## monoclinic hafnia (P21/c), point defect Ni_Hf, charge +1, spin 1/2, about C1 symmetry, nucleus: Hf with 7 O at 2.03 to 2.40 Å, 2.4 Å from the atom with the most spin
HSE results
remark: hardly checked against measurements for such a metal; a lower, rearranged state exists; the ground state is unsure; the isotropic part lacks core polarization
isotropic ¹⁷⁷Hf hyperfine coupling a: -11.4 MHz
axial ¹⁷⁷Hf hyperfine coupling b (A∥ = a + 2b): -0.56 MHz